DFT results

Hg2Cu3S3Te2 (space group R3m); WC; mean density of states in a window of roughly ±0.2 eV centred on EF 0.619 states/eV per atom
Ca2La2Ir (space group P4/mmm); r2SCAN; mean density of states in a window of roughly ±0.2 eV centred on EF 0.772 states/eV per atom; polarization-averaged intraband plasma energy 2.766 eV; bare in-plane plasma frequency ωp,ab 2.869 eV; c-axis Drude plasma frequency 2.549 eV; ρ × λ (directional average) 25.98 10⁻¹⁶ Ω m²; bulk resistivity × MFP, basal plane 24.90 10⁻¹⁶ Ω m²
Zr2PtPd (space group Cmmm); TM; mean density of states in a window of roughly ±0.2 eV centred on EF 1.080 states/eV per atom; mean magnitude of the group velocity on the Fermi surface 4.293 10⁵ m/s
Ru2RhNiAl4 (space group Pmm2), -2% uniaxial strain along [100]; HISS; mean density of states in a window of roughly ±0.2 eV centred on EF 0.140 states/eV per atom; total energy per atom referenced to zero strain 5.620 meV atom⁻¹; axial stress under uniaxial loading (tensile positive) -7.040 GPa
PtNi2Co3 (space group P4/mmm); r²SCAN+rVV10; mean density of states in a window of roughly ±0.2 eV centred on EF 0.810 states/eV per atom; spin polarization near the Fermi level -62.68 %; highest spin magnetic moment among all atomic sites 2.032 μ_B
LaRu2SiAs (space group I4mm), at 4 GPa; r²SCAN+SOC; mean density of states in a window of roughly ±0.2 eV centred on EF 0.415 states/eV per atom
ZrTaRu (space group I4mm); AM05; mean density of states in a window of roughly ±0.2 eV centred on EF 0.417 states/eV per atom; mean magnitude of the group velocity on the Fermi surface 5.418 10⁵ m/s; polarization-averaged intraband plasma energy 4.487 eV; bare in-plane plasma frequency ωp,ab 4.920 eV; c-axis Drude plasma frequency 3.462 eV; ρ × λ (directional average) 14.94 10⁻¹⁶ Ω m²
SrCd4 (space group I4/mmm); HSE06; mean density of states in a window of roughly ±0.2 eV centred on EF 0.458 states/eV per atom
Ru3Zn (space group P-6m2), +1% biaxial strain in the (10-10) plane; PBEsol; mean density of states in a window of roughly ±0.2 eV centred on EF 0.585 states/eV per atom; mean magnitude of the group velocity on the Fermi surface 4.961 10⁵ m/s; total energy per atom referenced to zero strain 4.396 meV atom⁻¹; direction-averaged in-plane stress σip (positive for tension) 5.109 GPa
AuPt (space group P-6m2); WC; mean density of states in a window of roughly ±0.2 eV centred on EF 1.337 states/eV per atom; mean magnitude of the group velocity on the Fermi surface 2.938 10⁵ m/s
TaPdS2 (space group R-3m); SOGGA; mean density of states in a window of roughly ±0.2 eV centred on EF 0.303 states/eV per atom; mean magnitude of the group velocity on the Fermi surface 5.215 10⁵ m/s
La2InGa3Al4 (space group Amm2), +1.6% uniaxial strain along [001]; HSE06; mean density of states in a window of roughly ±0.2 eV centred on EF 0.433 states/eV per atom; total energy per atom referenced to zero strain 1.204 meV atom⁻¹; axial stress under uniaxial loading (tensile positive) 1.064 GPa
NbReSeTe3 (space group P3m1); MS2; mean density of states in a window of roughly ±0.2 eV centred on EF 0.775 states/eV per atom
L21 TaCo2Ga; PBEsol; mean density of states in a window of roughly ±0.2 eV centred on EF 0.435 states/eV per atom; mean magnitude of the group velocity on the Fermi surface 2.854 10⁵ m/s; spin polarization near the Fermi level 9.85 %; highest spin magnetic moment among all atomic sites 0.994 μ_B
MnNi5 (space group Cmmm); PBEsol+SOC; mean density of states in a window of roughly ±0.2 eV centred on EF 1.182 states/eV per atom; highest spin magnetic moment among all atomic sites 3.191 μ_B; highest atom-resolved orbital moment mL in absolute value 0.039 μ_B
BaAuIn3 (space group I4mm); r²SCAN-L; mean density of states in a window of roughly ±0.2 eV centred on EF 0.402 states/eV per atom
Ta2WCN2 (space group Pm), on the lattice of Ta2NbCN2; r2SCAN; mean density of states in a window of roughly ±0.2 eV centred on EF 0.136 states/eV per atom; polarization-averaged intraband plasma energy 3.198 eV; ρ × λ (directional average) 32.21 10⁻¹⁶ Ω m²
Zr2N (space group P-3m1); HSEsol; mean density of states in a window of roughly ±0.2 eV centred on EF 0.641 states/eV per atom; mean magnitude of the group velocity on the Fermi surface 3.345 10⁵ m/s
Ta2ZrMoC4 (space group Pmmm); HISS; mean density of states in a window of roughly ±0.2 eV centred on EF 0.251 states/eV per atom
Nb4C3N (space group Cmmm); PBEsol; mean density of states in a window of roughly ±0.2 eV centred on EF 0.307 states/eV per atom
TaMoCo2 (space group Cmmm); vdW-DF2; mean density of states in a window of roughly ±0.2 eV centred on EF 1.084 states/eV per atom; mean magnitude of the group velocity on the Fermi surface 3.605 10⁵ m/s; polarization-averaged intraband plasma energy 5.836 eV; ρ × λ (directional average) 6.420 10⁻¹⁶ Ω m²
BaPd2P4 (space group I4/mmm); PBEsol; mean density of states in a window of roughly ±0.2 eV centred on EF 0.281 states/eV per atom
NbS2 (niobium disulphide) (space group R-3m); BEEF-vdW; mean density of states in a window of roughly ±0.2 eV centred on EF 0.646 states/eV per atom; mean magnitude of the group velocity on the Fermi surface 4.053 10⁵ m/s
Y3Ru2Ni (space group P4/mmm), +2% biaxial strain in the (110) plane; HSE06; mean density of states in a window of roughly ±0.2 eV centred on EF 0.342 states/eV per atom; total energy per atom referenced to zero strain 9.079 meV atom⁻¹; direction-averaged in-plane stress σip (positive for tension) 3.464 GPa
Y3AuCu2 (space group P4/mmm); PBEsol; mean density of states in a window of roughly ±0.2 eV centred on EF 0.587 states/eV per atom; Voigt–Reuss–Hill shear modulus 35.72 GPa; VRH Young's modulus 93.78 GPa; C11 126.0 GPa; C12 60.40 GPa; C13 63.13 GPa
SnTiGe2Te2 (space group P4mm); WC; mean density of states in a window of roughly ±0.2 eV centred on EF 0.436 states/eV per atom
CaZnAl4 (space group F-43m); PBEsol; mean density of states in a window of roughly ±0.2 eV centred on EF 0.471 states/eV per atom; polarization-averaged intraband plasma energy 6.091 eV; ρ × λ (directional average) 11.24 10⁻¹⁶ Ω m²
ZrIr2Zn (space group P4/mmm), +0.75% biaxial strain in the (110) plane; LDA; mean density of states in a window of roughly ±0.2 eV centred on EF 0.221 states/eV per atom; mean magnitude of the group velocity on the Fermi surface 5.860 10⁵ m/s; total energy per atom referenced to zero strain 1.943 meV atom⁻¹; direction-averaged in-plane stress σip (positive for tension) 3.306 GPa
AgCu6In (space group P-6m2); r²SCAN+D3(BJ); mean density of states in a window of roughly ±0.2 eV centred on EF 0.222 states/eV per atom
Pd4Ni (space group I4/mmm); LDA (VWN); mean density of states in a window of roughly ±0.2 eV centred on EF 1.780 states/eV per atom; spin polarization near the Fermi level -35.09 %; highest spin magnetic moment among all atomic sites 0.852 μ_B
HfZr4 (space group Immm); WC; mean density of states in a window of roughly ±0.2 eV centred on EF 0.940 states/eV per atom
TiGaSi (space group Cmcm), -1.2% biaxial strain in the (001) plane; HISS; mean density of states in a window of roughly ±0.2 eV centred on EF 0.300 states/eV per atom; total energy per atom referenced to zero strain 3.788 meV atom⁻¹; direction-averaged in-plane stress σip (positive for tension) -3.543 GPa